| Compound | Space group | Theory | Anisotropy constant K [MJ/m³] | E_MCA [meV per magnetic atom] |
|---|---|---|---|---|
| Sc₄MnRu₃ | I4/mmm, #139 | r²SCAN + SOC | 0.13 | 0.11 |
| TiTaFe₄ | P3̄m1, #164 | r²SCAN + SOC | -3.10 | -0.39 |